VWMoMn (P42/mmc) by DFT-r2SCAN -> electronic DOS in a window of about ±0.2 eV centered on the Fermi energy 0.368 states/eV per atom
HfZr2CoNi2Al3 (Amm2), ε_biax = -2% in the (001) plane by DFT-r2SCAN -> electronic DOS in a window of about ±0.2 eV centered on the Fermi energy 0.590 states/eV per atom, energy difference ΔE with respect to the unstrained lattice 9.074 meV atom⁻¹, average in-plane normal stress (+ tensile, − compressive) -4.797 GPa
Cu5Zn4Al (P4/mmm) by BEEF-vdW -> electronic DOS in a window of about ±0.2 eV centered on the Fermi energy 0.226 states/eV per atom
cobalt ruthenium arsenide CoRuAs2 (P21/m), same cell size and shape as CoRuP2 by DFT-PBEsol -> electronic DOS in a window of about ±0.2 eV centered on the Fermi energy 0.390 states/eV per atom
TaS2 (R-3m), -3% uniaxial strain along [11-20] by rev-vdW-DF2 -> electronic DOS in a window of about ±0.2 eV centered on the Fermi energy 0.482 states/eV per atom, average electron speed at the Fermi level 5.390 10⁵ m/s, energy difference ΔE with respect to the unstrained lattice 9.515 meV atom⁻¹, applied uniaxial stress (σ > 0 for tension) -5.172 GPa
zirconium aluminum sulfide Zr3AlS (Cmcm) by DFT-HSE06 -> electronic DOS in a window of about ±0.2 eV centered on the Fermi energy 0.468 states/eV per atom
intermetallic Sc4Ag2LiAl (R-3m) by DFT (LDA) -> electronic DOS in a window of about ±0.2 eV centered on the Fermi energy 1.160 states/eV per atom
GeWSSe3 (Pm) by LAK -> electronic DOS in a window of about ±0.2 eV centered on the Fermi energy 0.207 states/eV per atom
Fe5Ir (Cmmm) by DFT (LDA) -> electronic DOS in a window of about ±0.2 eV centered on the Fermi energy 0.967 states/eV per atom, spin polarization near E_F 19.98 %, maximum spin magnetic moment on a single atom 2.470 μB
Ti2ZnN MAX phase by r2SCAN+rVV10 -> electronic DOS in a window of about ±0.2 eV centered on the Fermi energy 0.492 states/eV per atom
iron platinum selenide FePtSe (P-3m1) by SOGGA -> electronic DOS in a window of about ±0.2 eV centered on the Fermi energy 0.679 states/eV per atom, spin polarization near E_F 19.80 %, maximum spin magnetic moment on a single atom 2.382 μB
Hf2Ir2Co2ZnIn (P-4m2) by PBEsol+SOC -> electronic DOS in a window of about ±0.2 eV centered on the Fermi energy 0.391 states/eV per atom, maximum spin magnetic moment on a single atom 0.646 μB, maximum magnitude of the site-projected orbital moment 0.019 μB
titanium nickel germanide TiNiGe4 (F222) by DFT-PBEsol -> electronic DOS in a window of about ±0.2 eV centered on the Fermi energy 0.536 states/eV per atom
intermetallic Cu4NiSn (C2), same cell size and shape as Cu4AuSn by DFT-PBEsol -> electronic DOS in a window of about ±0.2 eV centered on the Fermi energy 0.436 states/eV per atom
intermetallic Zr2Ta3Cr (R-3m), -1.2% uniaxial deformation along [1-100] by DFT-HSE06 -> electronic DOS in a window of about ±0.2 eV centered on the Fermi energy 0.811 states/eV per atom
PbHg4S5 (I4/mmm) by GAM -> electronic DOS in a window of about ±0.2 eV centered on the Fermi energy 0.286 states/eV per atom
intermetallic Zr3Ru2Cu (P4/mmm) by optB88-vdW -> electronic DOS in a window of about ±0.2 eV centered on the Fermi energy 0.635 states/eV per atom
intermetallic Mg3GaSn4 (Pmmm), ε_biax = +1% in the (001) plane by rMS-RPBEl -> electronic DOS in a window of about ±0.2 eV centered on the Fermi energy 0.437 states/eV per atom
lanthanum antimonide LaSb (P4/mmm), same cell size and shape as PuSb by DFT-PBEsol -> electronic DOS in a window of about ±0.2 eV centered on the Fermi energy 0.760 states/eV per atom, average electron speed at the Fermi level 3.793 10⁵ m/s
titanium platinum selenide Ti2PtSe6 (C2/m) by vdW-DF-C09 -> electronic DOS in a window of about ±0.2 eV centered on the Fermi energy 0.199 states/eV per atom
intermetallic CoPdNi4 (C2/m), -1.5% uniaxial deformation along [100] by DFT-HSE06 (remark: doubtful: the cells may be in different spin or electronic states, so their differences needn't come from the stated change) -> electronic DOS in a window of about ±0.2 eV centered on the Fermi energy 0.311 states/eV per atom, spin polarization near E_F -31.68 %, maximum spin magnetic moment on a single atom 2.106 μB
cesium potassium vanadium iodide Cs2KVI6 (Fm-3m) by DFT-PBEsol (remark: doubtful: the average over energy may be far from the value at the Fermi level itself, and can even change the other way) -> electronic DOS in a window of about ±0.2 eV centered on the Fermi energy 0.742 states/eV per atom
manganese zinc gallium carbide Mn4ZnGaC2 (P-6m2) by BEEF-vdW -> electronic DOS in a window of about ±0.2 eV centered on the Fermi energy 0.565 states/eV per atom, spin polarization near E_F -18.70 %, maximum spin magnetic moment on a single atom 2.268 μB
intermetallic Mo4IrRhNi2 (P4/mmm) by DFT (LDA) -> electronic DOS in a window of about ±0.2 eV centered on the Fermi energy 0.902 states/eV per atom
MgPd5AlGa (I4mm) by MS0 -> electronic DOS in a window of about ±0.2 eV centered on the Fermi energy 0.334 states/eV per atom
SbSO (I4/mmm) by SCAN -> electronic DOS in a window of about ±0.2 eV centered on the Fermi energy 0.063 states/eV per atom
intermetallic Ba2MgAgAl4 (C2/m), -1.6% uniaxial deformation along [010] by r2SCAN+SOC -> electronic DOS in a window of about ±0.2 eV centered on the Fermi energy 0.581 states/eV per atom
intermetallic YZnAl (P63/mmc), ε_biax = -2.4% in the (0001) plane by DFT (LDA) (remark: doubtful: the average over energy may be far from the value at the Fermi level itself, and can even change the other way) -> electronic DOS in a window of about ±0.2 eV centered on the Fermi energy 0.593 states/eV per atom
ε-Ag3Sn (Pmmn), shear strain of +3% between the [010] and [001] directions by DFT-PBEsol -> electronic DOS in a window of about ±0.2 eV centered on the Fermi energy 0.278 states/eV per atom, energy difference ΔE with respect to the unstrained lattice 1.446 meV atom⁻¹, shear stress 0.840 GPa
manganese mercury gallium carbide Mn4HgGaC2 (P-6m2), spin-unpolarized by DFT-PBEsol -> electronic DOS in a window of about ±0.2 eV centered on the Fermi energy 1.383 states/eV per atom, E − E_FM (FM-initialized reference) 176.6 meV per Mn atom
intermetallic IrNiCu2 (C2/m), ε_biax = -2% in the (100) plane by DFT-r2SCAN -> electronic DOS in a window of about ±0.2 eV centered on the Fermi energy 0.804 states/eV per atom, average electron speed at the Fermi level 3.357 10⁵ m/s, average in-plane normal stress (+ tensile, − compressive) -10.65 GPa
mercury zinc telluride Hg2ZnTe3 (Immm), same cell size and shape as Cd2ZnTe3 by AM05 -> electronic DOS in a window of about ±0.2 eV centered on the Fermi energy 0.564 states/eV per atom